Simulation summary

When the (010) face of niobium tungsten titanium carbide (NbW3Ti2C6) (C2/m) (13.8 Å thick film) is calculated with GGA-PBEsol, the mean distance to the nearest neighbour is 2.118 Å, the distance between the film's outermost nuclei is 12.41 Å and the shortest distance between two atoms is 2.023 Å.
When a 2D sheet of SiV2MoO10 (P-4) (2-layer slab) is calculated with PBE+D3(BJ), the mean distance to the nearest neighbour is 1.676 Å, the height between the outermost atoms is 10.56 Å and the mean spacing of the layers is 4.577 Å.
When the (001) surface of Ti2NbCN2 (Immm) (9.1 Å film) is calculated with GGA-PBEsol, the mean distance to the nearest neighbour is 2.084 Å, the distance between the film's outermost nuclei is 7.561 Å and the shortest distance between two atoms is 2.022 Å.
When the (11-20) face of Ca2NI (R-3m) (3.8 Å thick film) is calculated with GGA-PBEsol, the mean distance to the nearest neighbour is 2.460 Å, the distance between the film's outermost nuclei is 2.885 Å and the shortest distance between two atoms is 2.206 Å.
When the (010) surface of Ag3In2BiO6 (C2/m) (5.1 Å film) is calculated with GGA-PBEsol, the mean distance to the nearest neighbour is 2.052 Å, the distance between the film's outermost nuclei is 3.424 Å and the shortest distance between two atoms is 2.005 Å.
We ran GGA-PBEsol on a film with its surfaces parallel to the (11-20) planes of TaSiC2 (around 10 Å in thickness, indices relative to the ordered structure's axes, outermost Ta exchanged for Hf) and found that its mean distance to the nearest neighbour is 1.917 Å, its height between the outermost atoms is 8.329 Å and its distance from a replaced site to the nearest atom of the rest of the film is 2.073 Å.
When a 2D sheet of GeAsSe (Pnna) (layer number N = 1) is calculated with PBE+D3(BJ), the mean distance to the nearest neighbour is 2.409 Å, the height between the outermost atoms is 3.432 Å, the lattice constant a is 5.040 Å and the lattice constant b is 10.25 Å.
When a film with its surfaces parallel to the (11-20) planes of yttrium boride (YB2) (~10 Å thick, outermost Y replaced by Al) is calculated with GGA-PBEsol, the mean distance to the nearest neighbour is 2.038 Å, the height between the outermost atoms is 7.689 Å and the distance from a replaced site to the nearest atom of the rest of the film is 2.554 Å.
We ran GGA-PBE on the (001) face of Ca-Ag compound Ca2Ag7 (Cmcm) (7.1 Å thick film) and found that its mean distance to the nearest neighbour is 2.938 Å, its distance between the film's outermost nuclei is 4.917 Å and its shortest distance between two atoms is 2.766 Å.
When the (100) face of potassium barium antimonide (K5Ba2Sb3) (I4/mmm) (11.6 Å thick film) is calculated with GGA-PBEsol, the mean distance to the nearest neighbour is 3.465 Å, the distance between the film's outermost nuclei is 9.620 Å and the shortest distance between two atoms is 3.383 Å.
When the (11-20) face of rhombohedral Sb (R-3m) (8.8 Å thick film) is calculated with GGA-PBE, the mean distance to the nearest neighbour is 2.892 Å, the distance between the film's outermost nuclei is 6.347 Å and the shortest distance between two atoms is 2.871 Å.
When the (11-20) face of scandium gallium nitride (ScGaN2) (P3m1) (8.4 Å thick film) is calculated with r²SCAN, the mean distance to the nearest neighbour is 1.949 Å, the distance between the film's outermost nuclei is 6.965 Å and the shortest distance between two atoms is 1.858 Å.